Crystal & Space group & System & Functional & Remark & Surface energy γ [J m⁻²] & experiment \\
\hline
(001)-oriented CSn surface & Pnnm & 5.3 Å thick layer & PET-MAD-S 1.6 (machine-learned potential) & - & 0.63 & - \\
(110)-oriented AgCuNiSn surface & F-43m & 8.9 Å thick layer & r²SCAN & - & 0.86 & - \\
(001)-oriented Al3Ru2 surface & I4/mmm & 7.1 Å thick layer & BLYP & - & 0.91 & - \\
dhcp Pd & P63/mmc & (0001) surface, 6.8 Å film & MEAM (force field) & - & 1.40 & Pd (fcc, Fm-3m): mean surface energy = 2.1 J/m² \\
(0001)-oriented Pt2Si3 surface & P63/mmc & 12.1 Å thick layer & LDA & doubtful: it includes the strain energy of another functional's geometry & 1.37 & - \\
(11-20)-oriented CdS5Zn4 surface & R3m & 3.8 Å thick layer & PBE & doubtful: it includes the strain energy of another functional's geometry & 0.36 & - \\
(001)-oriented baddeleyite-type HfO2 surface & - & 10.5 Å thick layer & MACE-MPA-0 (machine-learned potential) & - & 1.19 & - \\
(110)-oriented half-Heusler CuMgSn surface & - & 6.6 Å thick layer & PET-MAD-S 1.6 (machine-learned potential) & - & 1.08 & - \\